In2Ge2ScGaTe6 in C2 by MACE-MPA-0 (machine-learned potential) (remark: doubtful: the cell and its end members may not have kept one structure) → enthalpy of mixing ΔH_mix from the Imm2 end members InGeGaTe3 and InGeScTe3 -2.422 meV/atom